Calculated properties

compound  symmetry  case  method  remark  result
Ir(CH2CHCH2)2 adsorbed on Ir(100)  -  -  optB88-vdW//rev-vdW-DF2  the same calculation in rev-vdW-DF2 missed its lab check  formation energy (against Ir(s), CH4(g) and H2(g)) 3.57 eV
MoSi$_{2}$  I4/mmm  Cr dopant on a Mo site (CrMo)  PBEsol on r2SCAN geometries  not checked against measurements; may not be converged with the cell's size  solution energy (against bulk Cr and bulk Mo) 0.63 eV
zinc-blende Si$_{0.5}$Ge$_{0.5}$  -  Mn dopant on a Si site (MnSi), an ordered alloy, charge -1, spin 2, about Cs symmetry, nucleus: Si with 4 Ge at 2.36 to 2.41 Å, 3.99 Å from the atom with the most spin, mean of 2 alike  DFT-HSE06  may be spin-contaminated; the isotropic part lacks core polarization  principal ²⁹Si hyperfine value (smallest in size) -4.93 MHz; principal ²⁹Si hyperfine value (middle in size) -5.07 MHz; principal ²⁹Si hyperfine value (largest in size) -6.64 MHz
a-InGaZnO (In:Ga:Zn = 1:1:2)  -  O atom (bonded to 2 In and 1 Zn; 3.42 Å from the defect) at an O vacancy (charge 0; the missing O was bonded to 2 In and 2 Zn; nearest metals Zn at 1.6 Å, In at 1.9 Å, In at 2.4 Å, Zn at 2.6 Å and Ga at 3.3 Å)  HSE06 on r2SCAN geometries  such values missed their lab check; a learned potential made the glass  quadrupole coupling C_Q of ¹⁷O 4.03 MHz
HfAl$_{2}$O$_{5}$ with an amorphous structure  -  one N2 molecule, lowest-energy site in one cell, centered 0.67 Å from the nearest atom of the pristine glass, shortest contact N–Al 2.02 Å  r2SCAN+rVV10  not checked against measurements; a learned potential made the glass; bonds of the glass change; for the intact gas, which may also react with the glass  solution energy (from the free gas, negative if bound) 0.65 eV; zero-point correction to the solution energy 0.08 eV
adsorbate-free Cu(111)  -  C atom (bonded to O and Co; one of 2 alike) of intact adsorbed Co2(CO)8, surface coverage 1.14 nm⁻²  PBEsol ΔSCF on r2SCAN+rVV10 geometries  not checked against measurements; at best metastable, as a reacted form is lower; a charge-transfer final state, so the main line may lie higher  core-level C 1s binding-energy shift (relative to C bonded to O and Co in gaseous Co2(CO)8, a mean over 6 such atoms, after adding the adsorbate-free surface's work function) -2.18 eV
AlN(10-10) passivated with one OH group on every outermost Al and one H atom on every outermost N  -  band of the antisymmetric Al-N stretch of NH bonded to three Al (2 modes per cell) at the reacting site before the step O-H* + MoO2Cl2 → O-MoO2Cl* + HCl, 0.9 nm² surface cell  r2SCAN+rVV10  less sure, as it couples to atoms that were held  harmonic wavenumber (intensity-weighted mean) 663 cm-1; harmonic wavenumber with D in place of H 593 cm-1
diffusion of the interstitial O along the coincidence interface of Al3Sc(111) with N-terminated TiN(111)  -  surface cell ratio 1:4, misorientation 0°, ε1 = -3.4% and ε2 = -3.4% in TiN  RPBE  the same calculation in r2SCAN missed its lab check; an idealized interface  segregation energy from the same defect in bulk Al3Sc (negative if bound) -0.88 eV
adsorbate-free β-Si$_{3}$N$_{4}$(0001)  -  surface Si atom (bonded to 3 N, and to Cl of the adsorbate; 0.3 Å below the adsorbate-free surface's top heavy atom) beside intact adsorbed Cl2, surface coverage 0.67 nm⁻²  r2SCAN+rVV10  the surface is metastable, as it has a lower form; at best metastable, as a reacted form is lower  shortest bond length Si-N 1.61 Å; longest bond length Si-N 1.78 Å; bond length Si-Cl (to the adsorbate) 2.33 Å
protonolysis reaction Sn(CH$_{3}$)$_{4}$(g) + CH$_{3}$CH$_{2}$OH(g) → Sn(CH$_{3}$CH$_{2}$O)(CH$_{3}$)$_{3}$(g) + CH$_{4}$(g)  -  -  ωB97M-V//ωB97X-D3(BJ)  -  reaction enthalpy at 298 K -55.0 kJ/mol; Gibbs energy of reaction at 100 °C and 1 bar -49.7 kJ/mol; Gibbs energy of reaction at 200 °C and 1 bar -47.5 kJ/mol; Gibbs energy of reaction at 300 °C and 1 bar -45.1 kJ/mol; Gibbs energy of reaction at 400 °C and 1 bar -42.6 kJ/mol
dissociation of adsorbed (CH3)2NNH2 into CH3N(CH2)NH2* and H* on Ru(0001) bearing 1.3 2,3-dimethyl-1,3-butadiene per nm²  -  1.59 nm² cell, dmbd: 2,3-dimethylbutadiene  harmonic transition-state theory on optB88-vdW//rev-vdW-DF2  the same calculation in rev-vdW-DF2 missed its lab check on clean surfaces' barriers; any barrier to entering the layer is left out; may be too fast, as any rise to the separated fragments isn't counted  log10 of the reaction probability per collision from the gas (300 °C, if the layer doesn't block it) 0.0
reaction NiCp2(g) + 20 H2O(g) → Ni(s) + 10 CO2(g) + 25 H2(g)  -  -  RPBE//rev-vdW-DF2  this method missed its lab check, putting depositions too far uphill  electronic reaction energy 6.24 eV; reaction free energy with each gas at 1 bar (200 °C) -4.91 eV; reaction free energy with each gas at 1 bar (300 °C) -6.34 eV; reaction free energy with each gas at 1 bar (400 °C) -7.83 eV
a-InGaZnO (In:Ga:Zn = 1:2:1)  -  O atom (of a hydroxyl; neighbours Ga at 1.87 Å (which has 4 O), Zn at 2.28 Å (3 O), In at 2.41 Å (6 O); H at 0.973 Å; 0.97 Å from the defect) at interstitial H (charge -1; as a hydroxyl; nearest metals Zn at 2.2 Å, Ga at 2.2 Å, In at 2.7 Å, Zn at 2.8 Å and Ga at 3.1 Å)  LAK ΔSCF on r2SCAN geometries  a learned potential made the glass; metals trap two of the electrons, and in HSE06 such forms are almost never as stable as charge +1; without the cell's charged background, about 0.2 eV higher per unit of positive charge  core-level O 1s binding-energy shift (relative to its element's mean in the defect-free film) 1.35 eV
a-InGaZnO (In:Ga:Zn = 2:1:3)  -  In atom (bonded to 6 O; 2.75 Å from the defect) at interstitial H (charge -1; as a hydroxyl; nearest metals Zn at 2.5 Å, In at 2.5 Å, Zn at 2.5 Å, Zn at 2.6 Å and In at 2.7 Å)  DFT-r2SCAN  such values missed their lab check, which had only other elements; a learned potential made the glass; it may ionize in a larger cell; metals trap two of the electrons, and in HSE06 such forms are almost never as stable as charge +1; the sign means little, as η is near 1  quadrupole coupling C_Q of ¹¹⁵In 213 MHz; field-gradient asymmetry η 0.92
CH$_{3}$NCH adsorbed on Al/Cu-terminated η2-CuAl(001) (axes b < c < a)  -  -  rev-vdW-DF2  this method missed its lab check  formation energy (against CH4(g), NH3(g) and H2(g)) 1.60 eV
Si(111) covered with hydrogen except at the reacting site  -  band of the Si-B stretch of BH3 bonded to Si (one mode per cell) at the reacting site after the step B2H6(g) → BH3* + BH3(g) (at two neighbouring top atoms (bare Si and bare Si)), 1.2 nm² surface cell  r2SCAN+rVV10  not checked against measurements; the product may have lower forms  infrared intensity (per cell, field normal to the surface) 2.9 km/mol